First-principles data

## La$_{2}$RhSi$_{3}$ [P6/mmm]
r²SCAN+SOC results
average DOS within approximately ±0.4 eV of the Fermi level: 0.430 states/eV per atom

## Y$_{8}$As$_{4}$PSe$_{3}$ [R-3m], neutral missing As atom ($\mathrm{V_{As}}$) (site 2 of 2), 32-atom supercell
HSE06 results
average DOS within approximately ±0.4 eV of the Fermi level: 0.290 states/eV per atom